DFT results

Compound, Space group, Method, Remark, Bulk-to-shear modulus ratio, Speed of sound (longitudinal) [km s⁻¹], Transverse speed of sound [km s⁻¹], Debye velocity [km s⁻¹], Debye temperature θD [K], Minimum lattice thermal conductivity [W/(m·K)]
Ta3Te4S2, C2/m, r2SCAN+rVV10, "metallic, and in good metals electrons carry most of the heat", 1.39, 2.87, 1.74, 1.92, 195, 0.41